{"formula": "Y₄Hf₃Zr₃O₁₈", "sg": "Cm, No. 8", "xc": "DD-r2SCANH", "calculated band-gap energy [eV]": 5.3}
{"formula": "VFeNi4", "sg": "Cmmm", "xc": "DFT-LDA", "remark": "doubtful: it includes the strain energy of another functional's geometry", "ΔHf [eV/atom]": -0.2}
{"formula": "Nb2Co2Al", "sg": "Immm", "xc": "SevenNet-0 (machine-learned potential)", "ΔHf [eV/atom]": -0.3}
{"formula": "Ca₂Au₂Cd₃", "sg": "C2/m, No. 12", "xc": "r2SCAN meta-GGA", "density of electronic states g(E) within roughly 0.2 eV on either side of the Fermi level [states/eV per atom]": 0.405}
{"formula": "TlMgSbBr₆", "sg": "P312, No. 149", "xc": "r2SCAN meta-GGA", "me* [m_e]": 1.11}
{"formula": "AgPbSeF", "sg": "P4/nmm, No. 129", "xc": "r2SCAN meta-GGA", "V/N [Å³/atom]": 20}
{"formula": "Mg2Be2Zn3S7", "sg": "Cm", "xc": "DFT (PBEsol)", "ΔHf [eV/atom]": -1.0}
{"formula": "Ru₂Ga₂Ge", "sg": "P3̄m1, No. 164", "xc": "DFT (PBEsol)", "ΔHf [eV/atom]": -0.2}
{"formula": "MgLu2S3", "sg": "P-3m1", "xc": "TM", "V/N [Å³/atom]": 19}
{"formula": "CsSnBiBr₆", "sg": "P3̄1m, No. 162", "xc": "HSE06 hybrid DFT", "ΔHf [eV/atom]": -1.1}
{"formula": "Mg₄Au₃Al", "sg": "R3̄m, No. 166", "xc": "HSE06 hybrid DFT", "density of electronic states g(E) within roughly 0.2 eV on either side of the Fermi level [states/eV per atom]": 0.225}
{"formula": "InGa₅Sb₃As₃", "sg": "Pmm2, No. 25", "xc": "SevenNet-0 (machine-learned potential)", "minimum optical phonon frequency ω_min at the Γ point (imaginary modes negative) [cm^-1]": 36.10}